tetragonal VRuGa intermetallic [I4mm, tetragonal] / DFT-r2SCAN / energy of formation -0.4 eV per atom
YPdGa2 [Cmcm] / DFT-r2SCAN / unscreened plasma energy of free electrons 4.40 eV / least unscreened plasma energy over polarisations 4.29 eV / lowest plasmon 13.89 eV / plasmonic quality −ε1/ε2 at 633 nm 0.08 / sunlight absorbed by an opaque piece 44 % / daylight through a 10 nm film 27 %
orthorhombic Mg<sub>2</sub>Cu intermetallic [Fddd, orthorhombic] / DFT-r2SCAN / electrons per atom (filled shells, Cu 3d) 9.8 / band centre from the Fermi level (filled shells, Cu 3d) -3.39 eV
tetragonal Sr<sub>2</sub>Pd<sub>4</sub>InBi<sub>3</sub> intermetallic [P-4m2, tetragonal] / r2SCAN+rVV10 / resistivity times mean free path along worst axis 30.3 ×10⁻¹⁶ Ω m²
monoclinic sodium cerium vanadium chloride (Na<sub>2</sub>CeVCl<sub>8</sub>) [P2/m, monoclinic] / r2SCAN+U+rVV10 / energy of formation -2.0 eV per atom
monoclinic rubidium scandium bromide (RbSc<sub>2</sub>Br<sub>6</sub>) [C2/m, monoclinic] / r2SCAN+rVV10 / energy above hull 22 meV/atom / cohesive energy 3.92 eV/atom / density 3.50 g/cm³
Ba3LaSb2O9 [P-3m1] / DFT-r2SCAN / mean Bader basin volume (Ba) 23.9 Å³ / mean Bader basin volume (La) 17.2 Å³ / mean Bader basin volume (Sb) 10.3 Å³ / mean Bader basin volume (O) 14.4 Å³
monoclinic calcium bismuth scandium oxide (Ca<sub>2</sub>BiScO<sub>6</sub>) [P2<sub>1</sub>/c, monoclinic] / r2SCAN + spin-orbit coupling / valence spin splitting 0.00 meV / valence spin splitting coefficient α 0.00 eV Å / conduction spin splitting 0.00 meV / conduction spin splitting coefficient α 0.00 eV Å
orthorhombic magnesium gallium fluoride (MgGaF<sub>5</sub>) [P2<sub>1</sub>2<sub>1</sub>2<sub>1</sub>, orthorhombic] / DFT-r2SCAN / energy of formation -3.3 eV per atom
triclinic La<sub>13</sub>Ag<sub>2</sub> intermetallic [P-1, triclinic] / DFT-r2SCAN / resistivity times mean free path along worst axis 39.7 ×10⁻¹⁶ Ω m²
orthorhombic Zr<sub>7</sub>As<sub>2</sub>P<sub>2</sub> [Imm2, orthorhombic] / DFT-r2SCAN / elastic constant (C44) 44.7 GPa / elastic constant (C55) 86.7 GPa / elastic constant (C66) 95.5 GPa
Cu<sub>2</sub>FeO<sub>2</sub>(BO<sub>3</sub>) ludwigite / r2SCAN+U / energy above hull 32 meV/atom / density 5.12 g/cm³
WMnPd14 [P4/mmm] / DFT-r2SCAN / states at the Fermi level 0.85 per eV per atom
cubic gallium aluminum antimonide (Ga<sub>3</sub>AlSb<sub>4</sub>) [P-43m, cubic] / r2SCAN+rVV10 / bulk over shear modulus 1.65 / longitudinal sound speed 4.40 km/s / transverse sound speed 2.55 km/s / mean sound speed 2.83 km/s / Debye temperature 275 K / minimum lattice thermal conductivity 0.56 W/(m K)
ScInSn2Cl8 [P-1] / r2SCAN+rVV10 / nearest neighbours (Sc–Cl) 2.45 Å / nearest neighbours (Sn–Cl) 2.56 Å / nearest neighbours (In–Cl) 3.08 Å
La2IrSn [P21/m] / DFT-r2SCAN / electrons per atom (filled shells, La 5d) 2.1 / band centre from the Fermi level (filled shells, La 5d) -2.09 eV / electrons per atom (filled shells, La 4f) 0.2 / band centre from the Fermi level (filled shells, La 4f) -1.67 eV / electrons per atom (filled shells, Ir 5d) 8.0 / band centre from the Fermi level (filled shells, Ir 5d) -2.47 eV
triclinic C<sub>12</sub>H<sub>32</sub>Cl<sub>2</sub>CuN<sub>4</sub>O<sub>8</sub> [P-1, triclinic] / r2SCAN+rVV10 / mean Bader basin volume (N) 10.0 Å³ / mean Bader basin volume (H) 5.8 Å³ / mean Bader basin volume (Cu) 12.3 Å³ / mean Bader basin volume (C) 8.3 Å³ / mean Bader basin volume (O) 16.6 Å³ / mean Bader basin volume (Cl) 5.4 Å³
rhombohedral ZrZnPN [R-3m, rhombohedral] / DFT-r2SCAN / mean electron mass 0.79 electron masses
hexagonal Zr<sub>3</sub>Rh<sub>2</sub>Au<sub>3</sub> intermetallic [P-62m, hexagonal] / DFT-r2SCAN / mean Bader charge (Zr) 1.74 e / mean Bader charge (Rh) -1.29 e / mean Bader charge (Au) -0.88 e
cubic BaAgGa intermetallic [P2<sub>1</sub>3, cubic] / DFT-r2SCAN / mean Bader charge (Ba) 1.21 e / mean Bader charge (Ag) -0.85 e / mean Bader charge (Ga) -0.36 e
monoclinic Rh<sub>4</sub>GeAs<sub>3</sub> [Pm, monoclinic] / DFT-r2SCAN / interband ε2 (3 eV) 17 / interband ε2 (5 eV) 13
orthorhombic rubidium manganese iron chloride (Rb<sub>2</sub>MnFeCl<sub>6</sub>) [Immm, orthorhombic] / r2SCAN+U+rVV10 / mean Bader charge (Rb) 0.88 e / mean Bader charge (Mn) 1.47 e / mean Bader charge (Fe) 1.38 e / mean Bader charge (Cl) -0.77 e
rhombohedral lanthanum rhenium oxide (La<sub>6</sub>ReO<sub>12</sub>) [R-3, rhombohedral] / DFT-r2SCAN / electrons per atom (filled shells, O 2p) 4.8 / band centre from the valence band top (filled shells, O 2p) -3.58 eV
orthorhombic lanthanum rhodium silicide (La<sub>3</sub>Rh<sub>2</sub>Si<sub>3</sub>) [Cmcm, orthorhombic] / DFT-r2SCAN / resistivity times mean free path along worst axis 47.4 ×10⁻¹⁶ Ω m²